Calculated properties

We ran transition-state theory on rev-vdW-DF2//r²SCAN+rVV10 (no better than guessing on published processes) on the initial uptake of Mo(CO)6 after the inhibitor aniline (100 Pa; a full layer wherever it stays) on Mo(110) (clean) vs. a-SiO₂ (4.1 OH nm⁻²) (precursor at 10 Pa) (remark: this method missed its lab check on sticking probabilities; first steps on ideal surfaces, not a film's selectivity; one patch of a glass that a learned potential made; the slab has a lower form; this approach missed its lab check on selectivity; uptake on Mo(110) may be too low) and found that its log10 of the uptake rate on Mo(110) over that on SiO2 (150 °C) is -7.6, its log10 of the uptake rate on Mo(110) over that on SiO2 (250 °C) is -6.8 and its log10 of the uptake rate on Mo(110) over that on SiO2 (350 °C) is -6.4.